Calculated properties

- Sn₃GeSSe₇, 2D sheet, biaxially strained in plane by +2%: PBE+D3(BJ) hole eff. mass (directional harmonic avg.) 0.351 m₀
- Pb₂NaCsI₆ in P4/mmm, no. 123: DFT-LDA hole eff. mass (directional harmonic avg.) 0.119 m₀
- InAgRbCsF₆ in F4̄3m, no. 216: GGA-PBE (remark: doubtful) hole eff. mass (directional harmonic avg.) 1.922 m₀
- Cs4TiGeCl12 in R-3m: GGA-PBEsol (remark: doubtful) hole eff. mass (directional harmonic avg.) 1.953 m₀
- KRbAu2O4 in Amm2: GGA-PBEsol (remark: doubtful) hole eff. mass (directional harmonic avg.) 2.123 m₀
- Al₂Ga₂AsP₃ in Fmm2, no. 42, +1% uniaxial strain parallel to [010]: GGA-PBE hole eff. mass (directional harmonic avg.) 0.245 m₀, strain energy per atom 0.802 meV per atom, uniaxial normal stress (compression negative) 1.188 GPa
- Ba2CaTi3O9 in Amm2, +1.5% biaxial strain in the (001) plane: GGA-PBEsol hole eff. mass (directional harmonic avg.) 1.258 m₀
- SnHfO₄ in Cmmm, no. 65: GGA-PBEsol hole eff. mass (directional harmonic avg.) 1.681 m₀